First-principles data

low-density amorphous InGaZnO₄ (5.53 g/cm³), O atom (bonded to 1 Ga and 3 Zn at 1.86 to 2.16 Å), non-defective cell, melt-quench realization 5 by r2SCAN (remark: such values missed their lab check; a learned potential made the glass) → ¹⁷O NMR quadrupolar coupling parameter C_Q 3.80 MHz, EFG tensor asymmetry 0.87